{"formula": "aqueous-phase deprotonation step [Zn(OH)2(H2O)3] → [Zn(OH)3(H2O)]⁻ + H2O + H⁺", "xc": "r2SCAN-D4/SMD//B3LYP-D4 with no outer waters and a literature proton hydration energy", "remark": "the same calculation in ωB97M-V/SMD missed its lab check; the method's mean absolute error on like measurements is 4.0 log units", "pKa at 25 °C": 10.6}
{"formula": "loss of one F atom from adsorbed MoF3 to the surface, forming MoF2* and F*, on Si-terminated Mo3Si(110)", "xc": "rev-vdW-DF2", "remark": "further bonds break past the saddle", "Mo-F distance in the transition state (breaking bond) [Å]": 2.54, "magnitude of the transition state's imaginary frequency (rigid slab) [cm-1]": 80, "net Bader charge on the adsorbate in the transition state [e]": -1.42, "zero-point correction to the forward barrier [eV]": -0.02}